{"compound": "PtZn2Ga", "space_group": "P6_3/mmc", "method": "PBEsol", "DOS near EF (about ±0.2 eV) [states/eV per atom]": 0.216}
{"compound": "MgAu2Sn", "space_group": "P4/mmm", "method": "PBEsol", "basal-plane Drude plasma energy ħω_p [eV]": 8.174, "product of resistivity and electron mean free path, averaged over directions [10⁻¹⁶ Ω m²]": 8.656, "ab-plane ρ × λ [10⁻¹⁶ Ω m²]": 9.728}
{"compound": "TiWCu", "space_group": "P4/nmm", "method": "HSE06", "remark": "doubtful: it includes the strain energy of another functional's geometry", "enthalpy of formation [eV/atom]": -0.1}
{"compound": "Sr2HFCl2", "space_group": "P-4m2", "method": "HSE12", "bulk elastic modulus [GPa]": 46}
{"compound": "SnHfSi2O8", "space_group": "C2/m", "method": "HSE06", "calculated energy band gap [eV]": 4.7}
{"compound": "LuSbI6", "space_group": "C2", "system": "+2% biaxial strain parallel to (001), zero out-of-plane strain", "method": "r2SCAN+D3(BJ)", "remark": "without LO-TO splitting", "highest optical phonon frequency at Γ [cm-1]": 157}
{"compound": "SnGe7C2", "space_group": "I-4m2", "system": "+1% biaxial strain in the (100) plane", "method": "r2SCAN", "calculated energy band gap [eV]": 0.0}
{"compound": "AgZn2BO4", "space_group": "I-42m", "method": "PBEsol", "V/N [Å3/atom]": 10}
{"compound": "Sr3PbS4", "space_group": "Pmmm", "system": "on the lattice of Sr3PbSe4", "method": "HSE06", "calculated energy band gap [eV]": 2.9}
{"compound": "SrIr3Ga2", "space_group": "P6/mmm", "method": "PBEsol", "arithmetic mean of the Voigt and Reuss shear moduli [GPa]": 79.76, "Young's modulus E in the Hill approximation [GPa]": 206.6, "stiffness matrix element C11 [GPa]": 258.4, "stiffness matrix element C12 [GPa]": 94.50, "stiffness matrix element C13 [GPa]": 130.4, "stiffness matrix element C33 [GPa]": 298.0}
{"compound": "strontium stannate (SrSnO3)", "space_group": "R-3c", "method": "PBEsol", "remark": "without LO-TO splitting", "highest optical phonon frequency at Γ [cm-1]": 733}
{"compound": "Y2PdAg", "space_group": "P4/mmm", "system": "+2% biaxial strain in the (110) plane, other dimensions held", "method": "optPBE-vdW", "DOS near EF (about ±0.2 eV) [states/eV per atom]": 0.816, "avg. in-plane stress (+ = tension) [GPa]": 3.050}